Computed values

formula	symmetry	theory	result
orthorhombic Cu10 In1 La1	Pmmm, orthorhombic	DFT-r2SCAN	Cu–Cu nearest-neighbor distance 2.44 angstrom; nearest-neighbour bond length d(Cu–In) 2.69 angstrom; nearest-neighbour bond length d(La–Cu) 2.97 angstrom
triclinic F8 Ge1 K2 Na1	P-1, triclinic	DFT-r2SCAN	nearest-neighbour bond length d(Ge–F) 1.80 angstrom; F–F nearest-neighbor distance 1.94 angstrom; nearest-neighbour bond length d(Na–F) 2.24 angstrom; nearest-neighbour bond length d(K–F) 2.62 angstrom
tetragonal Ba2 Ni1 Rh3 Sn4	P-4m2, tetragonal	DFT-r2SCAN	nearest-neighbour bond length d(Ni–Sn) 2.63 angstrom; nearest-neighbour bond length d(Rh–Sn) 2.63 angstrom; nearest-neighbour bond length d(Ba–Ni) 3.47 angstrom
tetragonal Hg1 Li1 Rb1 Te2	I-4m2, tetragonal	r2SCAN+rVV10	nearest-neighbour bond length d(Hg–Te) 2.86 angstrom; nearest-neighbour bond length d(Li–Te) 2.86 angstrom; nearest-neighbour bond length d(Rb–Te) 3.83 angstrom
monoclinic ordered CdI0.5Cl1.5	C2/m, monoclinic	r2SCAN+rVV10	nearest-neighbour bond length d(Cd–Cl) 2.59 angstrom; nearest-neighbour bond length d(Cd–I) 2.89 angstrom
monoclinic Ba2 Ga1 Zn1	P2_1/m, monoclinic	DFT-r2SCAN	nearest-neighbour bond length d(Zn–Ga) 2.47 angstrom; nearest-neighbour bond length d(Ba–Zn) 3.37 angstrom
tetragonal Cs2 Ir1 O4 Rb1	I-4m2, tetragonal	DFT-r2SCAN	nearest-neighbour bond length d(Ir–O) 1.85 angstrom; nearest-neighbour bond length d(Cs–O) 2.94 angstrom; nearest-neighbour bond length d(Rb–O) 3.11 angstrom
rhombohedral Cs2 F12 Ra1 Zn3	R-3m, rhombohedral	DFT-r2SCAN	nearest-neighbour bond length d(Zn–F) 1.87 angstrom; nearest-neighbour bond length d(Ra–F) 2.75 angstrom; nearest-neighbour bond length d(Cs–F) 2.91 angstrom
rhombohedral Ag6 Bi1 Cl12	R-3, rhombohedral	r2SCAN+rVV10	nearest-neighbour bond length d(Ag–Cl) 2.53 angstrom; nearest-neighbour bond length d(Bi–Cl) 2.68 angstrom
triclinic C9H15N5O3	P-1, triclinic	r2SCAN+rVV10	nearest-neighbour bond length d(H–O) 0.97 angstrom; nearest-neighbour bond length d(H–N) 1.02 angstrom; nearest-neighbour bond length d(C–H) 1.08 angstrom; nearest-neighbour bond length d(C–O) 1.22 angstrom; nearest-neighbour bond length d(O–N) 1.27 angstrom; nearest-neighbour bond length d(C–N) 1.33 angstrom
GdNiAl	P-62m	DFT-r2SCAN	nearest-neighbour bond length d(Ni–Al) 2.56 angstrom; nearest-neighbour bond length d(Gd–Ni) 2.88 angstrom
monoclinic Ca2 Ge3 In1 Ir2	Cm, monoclinic	DFT-r2SCAN	nearest-neighbour bond length d(Ir–Ge) 2.50 angstrom; nearest-neighbour bond length d(Ir–In) 2.74 angstrom; nearest-neighbour bond length d(Ca–Ir) 2.93 angstrom
La4NiPd3	Pmm2	DFT-r2SCAN	nearest-neighbour bond length d(Ni–Pd) 2.94 angstrom; nearest-neighbour bond length d(La–Ni) 2.96 angstrom; Pd–Pd nearest-neighbor distance 3.00 angstrom; nearest-neighbour bond length d(La–Pd) 3.04 angstrom
tetragonal Ga1 Mg2 Ti1	P4/mmm, tetragonal	DFT-r2SCAN	Mg–Mg nearest-neighbor distance 2.90 angstrom; nearest-neighbour bond length d(Ti–Ga) 2.90 angstrom
trigonal Br8 Cs3 Hg2 Tl1	P-3m1, trigonal	r2SCAN+rVV10	nearest-neighbour bond length d(Hg–Br) 2.52 angstrom; nearest-neighbour bond length d(Tl–Br) 3.08 angstrom; nearest-neighbour bond length d(Cs–Br) 3.44 angstrom
monoclinic Ca2 Mg1 Sn3 Te6	C2/m, monoclinic	r2SCAN+rVV10	nearest-neighbour bond length d(Mg–Te) 2.98 angstrom; nearest-neighbour bond length d(Sn–Te) 3.09 angstrom; nearest-neighbour bond length d(Ca–Te) 3.15 angstrom